Calculated properties

Task: estimate the r²SCAN+rVV10//rev-vdW-DF2 result for the reaction Rh(CH2CHCHCH2)(Cp)* + H* → Rh(CH2CHCHCH2)* + CpH* on Rh(211) (remark: this method puts whole depositions too far uphill; the slab's lower magnetic state isn't used).
Answer: ΔE of reaction with adsorbates at infinite separation -0.81 eV

Q: What does r²SCAN+rVV10//rev-vdW-DF2 give for H loss from cyclo[C(CH2CH3)CH2CH2CHCHCH]* to the surface, giving cyclo[C(CH2CH3)CH2CHCHCHCH]* + H*, on Mo(110) (remark: not checked against measurements)?
A: The ΔE of reaction with adsorbates at infinite separation is -0.59 eV.

Q: What does rev-vdW-DF2 give for the reaction Si(CH3)(N(C(CH3)(NCH3))(CH3))* → SiN(C(CH3)(NCH3))(CH3)* + CH3* on Cu(111) (remark: not checked against measurements)?
A: The ΔE of reaction with adsorbates at infinite separation is 0.88 eV.

Task: estimate the r²SCAN+rVV10//rev-vdW-DF2 result for the reaction Ta(N(CH3)2)3(NH3)* → Ta(N(CH3)2)2(NH3)* + N(CH3)2* on N-terminated ε-TaN(10-11) (remark: this method puts whole depositions too far uphill).
Answer: ΔE of reaction with adsorbates at infinite separation -1.05 eV

Q: What does rev-vdW-DF2//r²SCAN+rVV10 give for the ligand transfer F* + In(CH3)3 → CH3* + InF(CH3)2, which hands CH3 to a top Hf atom (originally bonded to 5 F and 1 O) on amorphous HfO2 with 6.7×10¹⁴ F atoms/cm² (surface area of 1.19 nm² per cell) (remark: not checked against measurements; one patch of a glass that a learned potential made; the ligand ends on another atom; the surface is metastable, as it has a lower form)?
A: The net reaction energy including product desorption, relative to the separated reactants is 1.20 eV and the product desorption energy is 1.47 eV.

Task: estimate the HSE06-D3(BJ)//r²SCAN+rVV10 result for the reaction O-H* + O-Zr(C5H5)(NMe2)2* → (O)2Zr(C5H5)(NMe2)* + HNMe2 (later ligand exchange; following O-H* + ZrCp(NMe2)3 → O-Zr(C5H5)(NMe2)2* + HNMe2; the grafted Zr is bonded to one O and two OH of the surface) on (0001)-oriented α-Al2O3 with a hydroxylated surface, 15.3 bridge-bonded OH per nm² (A = 1.37 nm² per surface cell) (remark: not checked against measurements).
Answer: ΔE to the non-interacting products (reaction energy) 0.19 eV, reaction energy to infinitely separated products (best site among those sampled) -0.04 eV, surface reaction energy excluding product desorption -0.30 eV and desorption energy of the gaseous product 0.49 eV

Task: estimate the RPBE//rev-vdW-DF2 result for splitting of chemisorbed SiHN(CH3)2 into adsorbed SiN(CH3)2 and a hydrogen adatom on Si-terminated CoSi2(111) (remark: not checked against measurements).
Answer: ΔE of reaction with adsorbates at infinite separation -0.39 eV

Q: What does rev-vdW-DF2 give for dissociation of adsorbed MoO2Br into MoOBr* and O* on Si-terminated t-MoSi2(112) (tetragonal) (remark: this method puts whole depositions too far uphill; the surface itself rearranges)?
A: The ΔE of reaction with adsorbates at infinite separation is -0.10 eV.

Q: What does r²SCAN+rVV10//rev-vdW-DF2 give for the surface reaction CH3O* → CH3* + O* on the Ni-terminated δ-Ni2Si(100) surface (axes b < a < c) (remark: not checked against measurements)?
A: The ΔE of reaction with adsorbates at infinite separation is -0.46 eV.

Task: estimate the ωB97M-V//r²SCAN+rVV10 result for the reaction Hf-N-H* + Si2Cl6 → Hf-N-Si(SiCl3)Cl2* + HCl (next cycle's ligand exchange; following N-H* + HfCl4 → N-HfCl3* + HCl and then N-HfCl3* + NH3 → N-HfCl2(NH2)* + HCl and then N-HfCl2(NH2)* + NH3 → N-HfCl(NH2)2* + HCl and then N-HfCl(NH2)2* + NH3 → N-Hf(NH2)3* + HCl; the grafted Hf is bonded to one N and two NH2 of the surface; SiCl3 = trichlorosilyl) on β-Si3N4 (0001) surface with NH2 and NH densities of 6.0 and 6.0 nm⁻², respectively (A = 1.50 nm² per surface cell) (remark: not checked against measurements; the by-product is still bonded).
Answer: energy of reaction from isolated reactants to adsorbed products, before any product desorbs -1.37 eV and desorption energy of the gaseous product 0.64 eV

Task: estimate the RPBE//rev-vdW-DF2 result for the formation of adsorbed EtCp and SiCl2 from adsorbed cyclo[C(CH2CH3)(SiCl2)CHCHCHCH] on silicon-terminated IrSi(011) (axis convention b < a < c) (remark: not checked against measurements).
Answer: ΔE of reaction with adsorbates at infinite separation -0.31 eV

Q: What does rev-vdW-DF2 give for the reaction Ti(Cp)* + H* → Ti* + CpH* on Si-terminated C54-TiSi2(111) (remark: this method puts whole depositions too far uphill)?
A: The ΔE of reaction with adsorbates at infinite separation is 2.13 eV.

Task: estimate the r²SCAN+rVV10//rev-vdW-DF2 result for the decomposition of *CH3CC to *CH3C and *C over CsCl-type RuSi(110) with mixed Ru/Si termination (remark: not checked against measurements).
Answer: ΔE of reaction with adsorbates at infinite separation 0.52 eV

Task: estimate the RPBE//rev-vdW-DF2 result for the elementary step *WO2Cl2 + *SiH3 → *WO2Cl + *SiH3Cl on the W(110) surface (remark: this method puts whole depositions too far uphill; a pose with a barely broken bond is lower).
Answer: ΔE of reaction with adsorbates at infinite separation -0.23 eV

Task: estimate the rev-vdW-DF2//r²SCAN+rVV10 result for the etch step (*Si)2(*SiF)Si• + CF3I(g) → (*Si)2(*SiF)SiI + CF3(g) (the dangling bond taking I from CF3I) on F-Si(100) surface (2×1, 1 F on each dimer atom) (simulation cell of 1.18 nm²) (remark: not checked against measurements).
Answer: energy of the separated products relative to the separated reactants -0.48 eV, ΔE_rxn from isolated reactants to adsorbed products (before desorption) -0.61 eV and desorption energy of the gas-phase product 0.13 eV

Task: estimate the r²SCAN+rVV10//rev-vdW-DF2 result for the reaction HI* → H* + I* on Al/Ni-terminated NiAl(110) precovered with 4.3 I per nm² (in-plane cell area 0.94 nm²) (remark: not checked against measurements).
Answer: ΔE of reaction with adsorbates at infinite separation -1.25 eV